Q: What does HSE06 on r2SCAN geometries give for an O atom (bonded to 3 In; 2.83 Å from the defect) at an O vacancy (charge +2; the missing O was bonded to 3 In and 1 Ga; nearest metals In at 2.2 Å, In at 2.3 Å, Ga at 2.3 Å, In at 2.7 Å and In at 3.4 Å) in InGaZnO4 (amorphous, quench rate = 270 K/ps) (remark: such values missed their lab check; a learned potential made the glass; the structure isn't a minimum in HSE06)?
A: The ¹⁷O quadrupolar coupling constant C_Q is 4.04 MHz.